DFT results

Calculations on an O atom (bonded to 1 In and 3 Zn; 2.53 Å from the defect) at an O vacancy (charge +2; the missing O was bonded to 1 In and 3 Zn; nearest metals Zn at 2.2 Å, Zn at 2.2 Å, Zn at 2.3 Å, In at 2.4 Å and Zn at 3.0 Å) in amorphous In-Ga-Zn oxide (In:Ga:Zn = 1:3:6) with LAK on r2SCAN geometries (remark: such values missed their lab check; a learned potential made the glass; includes a lasting rearrangement of the glass) yield a quadrupole coupling C_Q of ¹⁷O of -1.43 MHz. Calculations on an O atom (bonded to 1 Ga and 3 Zn; 3.95 Å from the defect) at interstitial H (charge +1; as a hydroxyl; nearest metals Zn at 2.2 Å, Ga at 2.5 Å, Zn at 2.5 Å, Zn at 2.9 Å and Ga at 3.0 Å) in amorphous Ga-Zn oxide (Ga:Zn = 1:2) with HSE06 on r2SCAN geometries (remark: such values missed their lab check; a learned potential made the glass) yield a quadrupole coupling C_Q of ¹⁷O of -3.72 MHz. With LAK on r2SCAN geometries, we obtain for an O atom (bonded to 3 Ga; 3.43 Å from the defect) at an O vacancy (charge 0; the missing O was bonded to 3 Ga; nearest metals Ga at 1.4 Å, Ga at 1.5 Å, Ga at 2.8 Å, Ga at 3.2 Å and Ga at 3.3 Å) in a-Ga2O3 (remark: such values missed their lab check; a learned potential made the glass) a quadrupole coupling C_Q of ¹⁷O of 5.27 MHz. With HSE06 on r2SCAN geometries, we obtain for an O atom (bonded to 3 Ga and 1 Zn; 3.26 Å from the defect) at an O vacancy (charge +2; the missing O was bonded to 1 In, 1 Ga and 1 Zn; nearest metals Zn at 1.7 Å, Ga at 1.9 Å, In at 2.3 Å, Ga at 3.5 Å and Ga at 3.8 Å) in In-Ga-Zn oxide (amorphous, 2:3:1 metal atomic ratio) (remark: such values missed their lab check; a learned potential made the glass; the sign means little, as η is near 1) a quadrupole coupling C_Q of ¹⁷O of -3.41 MHz. With LAK on r2SCAN geometries, we obtain for an O atom (bonded to 3 In and 1 Ga; 3.62 Å from the defect) at an O vacancy (charge 0; the missing O was bonded to 3 In and 1 Zn; nearest metals In at 1.9 Å, In at 2.2 Å, Zn at 2.5 Å, In at 2.6 Å and Ga at 3.2 Å) in amorphous In-Ga-Zn oxide (In:Ga:Zn = 4:1:1) (remark: such values missed their lab check; a learned potential made the glass) a quadrupole coupling C_Q of ¹⁷O of 2.44 MHz. Calculations on an O atom (bonded to 4 In; 3.87 Å from the defect) at interstitial H (charge +1; as a hydroxyl; nearest metals In at 2.4 Å, In at 2.7 Å, In at 2.7 Å, In at 2.8 Å and In at 2.8 Å) in a-In2O3 with LAK on r2SCAN geometries (remark: such values missed their lab check; a learned potential made the glass) yield a quadrupole coupling C_Q of ¹⁷O of 3.03 MHz. With LAK on r2SCAN geometries, we obtain for an O atom (bonded to 3 Ga; to 1 In and 3 Ga without the defect; 2.53 Å from the defect) at an O vacancy (charge 0; the missing O was bonded to 3 Ga; nearest metals Ga at 1.6 Å, Ga at 1.7 Å, Ga at 2.3 Å, Ga at 2.9 Å and Ga at 3.1 Å) in a-InGaO (In:Ga = 1:2) (remark: such values missed their lab check; a learned potential made the glass) a quadrupole coupling C_Q of ¹⁷O of 4.27 MHz. With HSE06 on r2SCAN geometries, we obtain for an O atom (bonded to 2 In and 1 Zn; 3.02 Å from the defect) at an O vacancy holding one H (charge +1; as H on metal; the missing O was bonded to 3 In and 1 Zn; nearest metals In at 2.1 Å, In at 2.2 Å, In at 2.5 Å, Zn at 2.7 Å and In at 3.6 Å) in a-InZnO (In:Zn = 2:1) (remark: such values missed their lab check; a learned potential made the glass; includes a lasting rearrangement of the glass) a quadrupole coupling C_Q of ¹⁷O of 5.13 MHz. With HSE06 on r2SCAN geometries, we obtain for an O atom (bonded to 2 In and 2 Ga; to 1 In and 2 Ga without the defect; 2.62 Å from the defect) at an O vacancy holding two H (charge 0; as two H on metals; the missing O was bonded to 2 In and 2 Ga; nearest metals Ga at 1.6 Å, Ga at 1.9 Å, In at 2.9 Å, In at 3.4 Å and In at 3.5 Å) in In-Ga-Zn oxide (amorphous, 3:2:1 metal atomic ratio) (remark: such values missed their lab check; a learned potential made the glass; includes a lasting rearrangement of the glass) a quadrupole coupling C_Q of ¹⁷O of -3.53 MHz. With LAK on r2SCAN geometries, we obtain for an O atom (bonded to 2 In, 1 Ga and 1 Zn; 3.73 Å from the defect) at interstitial H (charge -1; as a hydroxyl; nearest metals Zn at 2.6 Å, Zn at 2.7 Å, In at 2.7 Å, Ga at 3.0 Å and Zn at 3.2 Å) in In-Ga-Zn oxide (amorphous, 2:1:2 metal atomic ratio) (remark: such values missed their lab check; a learned potential made the glass; it may ionize in a larger cell; metals trap two of the electrons, and in HSE06 such forms are almost never as stable as charge +1; includes a lasting rearrangement of the glass) a quadrupole coupling C_Q of ¹⁷O of -1.77 MHz. Calculations on an O atom (bonded to 1 Ga and 2 Zn; 3.53 Å from the defect) at an O vacancy (charge +2; the missing O was bonded to 1 In, 1 Ga and 1 Zn; nearest metals Ga at 1.9 Å, Zn at 2.1 Å, In at 3.0 Å, In at 3.1 Å and In at 3.4 Å) in In-Ga-Zn oxide (amorphous, 1:2:1 metal atomic ratio) with r2SCAN meta-GGA (remark: such values missed their lab check; a learned potential made the glass; the structure isn't a minimum in HSE06; includes a lasting rearrangement of the glass) yield a quadrupole coupling C_Q of ¹⁷O of 5.41 MHz and a field-gradient asymmetry η of 0.57. Calculations on an O atom (bonded to 2 In, 1 Ga and 1 Zn; 3.26 Å from the defect) at an O vacancy holding two H (charge +2; as one H on metal and a hydroxyl; the missing O was bonded to 3 In and 1 Ga; nearest metals Ga at 1.8 Å, In at 2.2 Å, In at 2.5 Å, In at 2.8 Å and In at 3.6 Å) in In-Ga-Zn oxide (amorphous, 10:1:1 metal atomic ratio) with HSE06 on r2SCAN geometries (remark: such values missed their lab check; a learned potential made the glass; includes a lasting rearrangement of the glass) yield a quadrupole coupling C_Q of ¹⁷O of 2.71 MHz. Calculations on an O atom (bonded to 2 In and 1 Ga; 3.45 Å from the defect) at interstitial H (charge +1; as a hydroxyl; nearest metals In at 2.3 Å, Ga at 2.4 Å, Ga at 2.7 Å, In at 3.0 Å and In at 3.2 Å) in a-InGaO (In:Ga = 2:1) with LAK on r2SCAN geometries (remark: such values missed their lab check; a learned potential made the glass) yield a quadrupole coupling C_Q of ¹⁷O of 5.54 MHz. Calculations on an O atom (bonded to 1 In and 2 Zn; to 2 In and 2 Zn without the defect; 3.66 Å from the defect) at an O vacancy (charge +2; the missing O was bonded to 2 In and 2 Zn; nearest metals Zn at 2.3 Å, In at 2.3 Å, In at 2.4 Å, Zn at 2.9 Å and Zn at 3.2 Å) in amorphous In-Ga-Zn oxide (In:Ga:Zn = 1:1:2) with HSE06 on r2SCAN geometries (remark: such values missed their lab check; a learned potential made the glass; includes a lasting rearrangement of the glass) yield a quadrupole coupling C_Q of ¹⁷O of -2.99 MHz. Calculations on an O atom (bonded to 3 Ga at 1.84 to 2.08 Å) (the lower in coupling of 2 such) in a-InGaO (In:Ga = 1:5) (defect-free, quenched sample 8) with LAK on r2SCAN geometries (remark: such values missed their lab check; a learned potential made the glass) yield a quadrupole coupling C_Q of ¹⁷O of 4.35 MHz. Calculations on an O atom (bonded to 1 In and 2 Ga; 3.69 Å from the defect) at an O vacancy (charge +2; the missing O was bonded to 1 In and 2 Ga; nearest metals Ga at 2.0 Å, In at 2.6 Å, Zn at 2.8 Å, Ga at 2.8 Å and Ga at 3.2 Å) in InGaZnO4 in a low-density amorphous state at 5.24 g/cm³ with r2SCAN meta-GGA (remark: such values missed their lab check; a learned potential made the glass; includes a lasting rearrangement of the glass) yield a quadrupole coupling C_Q of ¹⁷O of 5.24 MHz and a field-gradient asymmetry η of 0.63. Calculations on an O atom (bonded to 2 In and 1 Ga at 1.87 to 2.12 Å) in In-Ga-Zn oxide (amorphous, 2:1:3 metal atomic ratio) (defect-free, quenched sample 4) with LAK on r2SCAN geometries (remark: such values missed their lab check; a learned potential made the glass; the sign means little, as η is near 1) yield a quadrupole coupling C_Q of ¹⁷O of 4.86 MHz. Calculations on an O atom (bonded to 2 Ga and 1 Zn; 3.70 Å from the defect) at an O vacancy holding one H (charge +1; as H on metal; the missing O was bonded to 2 Ga and 1 Zn; nearest metals Ga at 1.9 Å, Ga at 1.9 Å, Zn at 2.3 Å, Zn at 3.6 Å and Zn at 3.7 Å) in In-Ga-Zn oxide (amorphous, 1:4:1 metal atomic ratio) with LAK on r2SCAN geometries (remark: such values missed their lab check; a learned potential made the glass) yield a quadrupole coupling C_Q of ¹⁷O of 5.18 MHz. With r2SCAN meta-GGA, we obtain for an O atom (bonded to 2 Ga and 1 Zn; 2.80 Å from the defect) at interstitial H (charge -1; as H on metal; nearest metals Ga at 1.6 Å, Ga at 2.5 Å, Ga at 2.9 Å, Ga at 3.0 Å and Ga at 3.2 Å) in amorphous Ga-Zn oxide (Ga:Zn = 2:1) (remark: such values missed their lab check; a learned potential made the glass; usually not the lowest form at this charge) a quadrupole coupling C_Q of ¹⁷O of 5.95 MHz and a field-gradient asymmetry η of 0.49. Calculations on an O atom (bonded to 2 In and 1 Ga at 1.91 to 2.13 Å) in a-InGaO (In:Ga = 1:1) (defect-free, quenched sample 6) with LAK on r2SCAN geometries (remark: such values missed their lab check; a learned potential made the glass) yield a quadrupole coupling C_Q of ¹⁷O of 4.41 MHz. With HSE06 on r2SCAN geometries, we obtain for an O atom (bonded to 3 In and 1 Zn; 2.90 Å from the defect) at an O vacancy (charge +2; the missing O was bonded to 2 In and 2 Zn; nearest metals Zn at 2.1 Å, In at 2.3 Å, Zn at 2.5 Å, In at 3.0 Å and In at 3.6 Å) in a-InZnO (In:Zn = 1:1) (remark: such values missed their lab check; a learned potential made the glass; includes a lasting rearrangement of the glass) a quadrupole coupling C_Q of ¹⁷O of 2.09 MHz. Calculations on an O atom (bonded to 2 In and 2 Zn; 3.14 Å from the defect) at an O vacancy (charge +2; the missing O was bonded to 2 In and 2 Zn; nearest metals In at 2.4 Å, In at 2.4 Å, Zn at 2.5 Å, Zn at 2.5 Å and Zn at 2.8 Å) in a-InZnO (In:Zn = 1:2) with r2SCAN meta-GGA (remark: such values missed their lab check; a learned potential made the glass; includes a lasting rearrangement of the glass) yield a quadrupole coupling C_Q of ¹⁷O of 2.79 MHz and a field-gradient asymmetry η of 0.43. Calculations on an O atom (bonded to 3 In; 2.53 Å from the defect) at an O vacancy holding two H (charge 0; as two H on metals; the missing O was bonded to 3 In and 1 Ga; nearest metals In at 2.1 Å, Ga at 2.2 Å, In at 2.3 Å, In at 2.4 Å and In at 3.3 Å) in a-InGaO (In:Ga = 3:1) with LAK on r2SCAN geometries (remark: such values missed their lab check; a learned potential made the glass) yield a quadrupole coupling C_Q of ¹⁷O of 5.58 MHz. With LAK on r2SCAN geometries, we obtain for an O atom (bonded to 4 Zn; 3.81 Å from the defect) at an O vacancy (charge 0; the missing O was bonded to 1 In and 3 Zn; nearest metals In at 1.7 Å, Zn at 1.8 Å, Zn at 2.1 Å, Zn at 2.5 Å and In at 3.3 Å) in amorphous In-Zn oxide (In:Zn = 1:3) (remark: such values missed their lab check; a learned potential made the glass; it may ionize in a larger cell) a quadrupole coupling C_Q of ¹⁷O of 1.25 MHz.